Computed values

Calculations on Ba2SH2 [P-3m1, no. 164] with PBEsol yield a B0 of 37 GPa.
With r²SCAN+D4, we obtain for MgZn2Cd4O7 [Imm2, no. 44] a mh* (harmonic average over directions) of 0.414 m_0.
With PBEsol, we obtain for SrHSI [P6_3mc, no. 186] a lowest zone-center optical phonon frequency (negative if imaginary) of 39.11 1/cm, a mean high-frequency relative permittivity of 3.719, a direction-averaged n(0) of 1.929 and a ne − no of -0.023.
With PBEsol, we obtain for ZrNbVW [F-43m] (on the lattice of TiNbVW) a N(E) within ~0.2 eV of EF of 1.357 states/eV per atom, a mean Fermi speed of 4.556 10⁵ m/s, a directionally averaged bare plasma frequency of 7.564 eV and a ρ0λ averaged over transport directions of 4.609 10⁻¹⁶ Ω m².